Calculated properties

| Compound | Space group | System | Functional | Result |
|---|---|---|---|---|
| AuCd-type NbPt | - | -1.6% axial strain in the [001] direction | r2SCAN meta-GGA | DOS within ~0.2 eV of EF 0.805 states/eV per atom; average Fermi velocity 4.324 10⁵ m/s; ΔE vs. the undeformed cell 4.295 meV per atom; longitudinal stress in uniaxial tension (+) or compression (−) -5.411 GPa |
| cubic Mg₆Bi₂N | Fm3̄m | - | WC | DOS within ~0.2 eV of EF 0.292 states/eV per atom |
| hexagonal LaNiSn | P6₃/mmc | - | GGA-PBEsol | DOS within ~0.2 eV of EF 1.083 states/eV per atom |
| rhombohedral In₅N₂P₂As | R3m | biaxial ε∥ = +2.4%, (0001) plane | TASK | DOS within ~0.2 eV of EF 0.054 states/eV per atom |
| tetragonal Pd₂HgCu₃ | P4/mmm | - | r2SCAN+SOC | DOS within ~0.2 eV of EF 0.277 states/eV per atom |
| monoclinic NiTi | P2₁/m | -1% axial strain in the [100] direction | r2SCAN meta-GGA | DOS within ~0.2 eV of EF 0.489 states/eV per atom; average Fermi velocity 2.670 10⁵ m/s; ΔE vs. the undeformed cell 0.586 meV per atom; longitudinal stress in uniaxial tension (+) or compression (−) -1.456 GPa |
| tetragonal Ni₂CuPb | I4/mmm | - | DFT-LDA | DOS within ~0.2 eV of EF 0.614 states/eV per atom; average Fermi velocity 4.854 10⁵ m/s; Voigt–Reuss–Hill shear modulus 42.68 GPa; Hill Young's modulus EH 118.4 GPa; elastic stiffness constant C11 223.5 GPa; elastic stiffness constant C12 134.3 GPa |
| BaGa2Si2 | P-3m1 | - | HSE06 hybrid DFT | DOS within ~0.2 eV of EF 0.122 states/eV per atom |